DFT results

* CdZn4SSe4 in I-4m2, (100) surface, 8.0 Å film: r2SCAN ionization energy 5.9 eV
* (100)-oriented zircon-type O₄TmV surface, 3.5 Å thick layer: PBEsol+SOC ionization energy 6.5 eV
* (010)-oriented O₆Ta₂V surface in C2/m, 3.7 Å thick layer: HSE06 ionization energy 4.8 eV
* (110)-oriented AgCl surface in P4₂/mnm, 22.5 Å thick layer: HSE06 (remark: doubtful: the cells may differ in a second way, such as a distortion that only some of them made, so their differences needn't come from the stated change) ionization energy 6.9 eV; vs lab value: AgCl (Fm-3m): ionisation energy = 6 eV (photoemission threshold)
* F₂O₆P₂Te in P-3, 2D sheet, layer count 2: HSE06+D3 ionization energy 8.2 eV
* Pt₃S₅Se, Pt-site Sb (SbPt) (next to 6 S) in a sheet, site fraction 1/9: HSE06 (remark: doubtful) ionization energy 4.9 eV
* (010)-oriented Cl₅Cs₂Tl₃ surface in C2/m, 6.8 Å thick layer: optB88-vdW ionization energy 4.8 eV
* (100)-oriented Br₂HTl surface in I4/mcm, 11.0 Å thick layer: HISS ionization energy 7.0 eV
* (100)-oriented Cd₂InNaS₄ surface in I-42m, 15.1 Å thick layer: PBEsol ionization energy 5.8 eV
* (010)-oriented AuS₂ScSeSn surface in Cmcm, 7.0 Å thick layer: r2SCAN ionization energy 5.5 eV
* (11-20)-oriented B8 BaO surface, 7.5 Å thick layer: r2SCAN ionization energy 1.9 eV; vs lab value: BaO (Fm-3m): ionisation energy = 5 eV (photoemission threshold)
* Cs2CaCl2I2 in I4/mmm, (100) surface, 5.4 Å film: HSE03 ionization energy 6.2 eV
* (100)-oriented GeHfO₈Sn₂ surface in Cmmm, 9.9 Å thick layer: HSE06 ionization energy 8.0 eV
* (100)-oriented Al₄As₂GaSb₃ surface in I-4m2, 8.4 Å thick layer: PBEsol ionization energy 4.8 eV
* (001)-oriented SiSn surface in Fmmm, hydrogen-terminated film, 16.4 Å thick: r2SCAN ionization energy 4.1 eV
* (11-20)-oriented BaF₆Si surface in R-3m, 14.4 Å thick layer: r2SCAN+SOC ionization energy 9.2 eV
* (11-20)-oriented LuO₃Sc surface in P6₃/mmc, 7.0 Å thick layer: HSE06 ionization energy 5.8 eV
* (010)-oriented GaO₄Ta surface in Pnc2, 11.6 Å thick layer: HISS ionization energy 9.8 eV
* (10-11)-oriented F₆Mg₂Sr surface in P-31m, 13.6 Å thick layer: GAM ionization energy 8.0 eV
* (010)-oriented AlCuSeTe surface in Cc, 4.1 Å thick layer: PBEsol ionization energy 5.7 eV
* (11-20)-oriented CaF₆GaLi surface in P312, 10.2 Å thick layer: r2SCAN-L ionization energy 8.4 eV
* Al2CO in I-42d, (110) surface, 6.2 Å film: LAK ionization energy 5.5 eV
* (010)-oriented SeZn surface in Pmmn, 12.3 Å thick layer: PBEsol ionization energy 5.6 eV; vs lab value: SeZn (F-43m): ionisation energy = 6.7 eV (approximate value)
* (101)-oriented Al₂BaTe₄ surface in P4/nbm, 10.5 Å thick layer: r2SCAN (remark: doubtful: the cells may differ in a second way, such as a distortion that only some of them made, so their differences needn't come from the stated change) ionization energy 5.5 eV